Calculated properties

Calculations on a Ga atom (with a share of the trapped electrons; neighbours O at 1.89, 1.89 and 1.95 Å; nearest metal Zn at 2.53 Å; 1.45 Å from the defect) at an O vacancy (charge 0; the missing O was bonded to 1 In, 1 Ga and 2 Zn; nearest metals Ga at 1.5 Å, Zn at 1.8 Å, In at 2.3 Å, Zn at 2.6 Å and Ga at 3.4 Å) in InGaZnO4 quenched into the amorphous state at 270 K ps⁻¹ with DFT-r2SCAN (remark: not checked against measurements; a learned potential made the glass; the structure isn't a minimum in HSE06; includes a lasting rearrangement of the glass; with the core hole its sign may differ) yield an initial-state Ga 1s binding-energy shift (relative to its element's mean in the defect-free film) of -0.30 eV and an initial-state Ga 1s binding-energy shift (relative to the same atom without the defect) of 0.03 eV.